Computed values

- CdHgZn2S4 (space group P3m1), -1% biaxial strain in the (0001) plane: r2SCAN ΔE vs. the undeformed cell 1.676 meV per atom, avg. in-plane stress (+ = tension) -1.110 GPa
- Pd (space group Fm-3m), at 3 GPa: PBE DOS within ~0.2 eV of EF 2.226 states/eV per atom, average electron speed at the Fermi level 2.821 10⁵ m/s
- Nb6WC2N5 (space group P3m1), +0.5% biaxial strain in the (0001) plane: PW91 computed energy gap 0.00 eV
- tetragonal chromium monoboride (space group I41/amd), -1.5% uniaxial deformation along [100]: WC computed energy gap 0.00 eV; vs lab value: unstrained CrB (orthorhombic, Bf type, Cmcm): band gap 0 eV (metallic, no gap)
- FeIr6Au (space group P4/mmm): MACE-MPA-0 (machine-learned potential) lowest optical phonon frequency at Γ (imaginary shown as negative) 85.28 cm⁻¹
- ReLi2Cl6 (space group R-3): HSEsol (remark: not the ground state) computed energy gap 2.58 eV
- ordered Ge0.9Si0.1 (space group I-4m2), +2.25% [001]/[110] shear strain: PET-OMAD-S (machine-learned potential) ΔE vs. the undeformed cell 1.826 meV per atom, shear stress 1.145 GPa
- Sn2GeSi (space group Pmm2), -2.25% uniaxial strain along [100], other dimensions held: PBE mean nearest-neighbour distance 2.564 Å, shortest center-to-vertex distance in the Si coordination polyhedron 2.487 Å, distance from Si to its farthest first-shell neighbor 2.621 Å
- ordered Sc0.5In0.5N (space group R-3m), -4.5% uniaxial deformation along [0001]: HSE03 computed direct band gap 3.604 eV
- Hf2S3Se (space group P3m1): r2SCAN (remark: doubtful: it includes the strain energy of another functional's geometry) ΔEf -1.51 eV atom⁻¹
- Ba2HfZrO6 (space group P4/mmm), at 6 GPa: PBEsol relative volume variation -3.251 %
- GeBiInSe4 (space group I-4m2): PBE (remark: doubtful: it includes the strain energy of another functional's geometry) ΔEf -0.25 eV atom⁻¹